We ran rev-vdW-DF2 on HI* on tmm-precovered Ru(0001) (2.9 tmm/nm²) (1.02 nm² cell, tmm: trimethylenemethane) and found that its intra-adsorbate I–H bond length is 1.63 Å.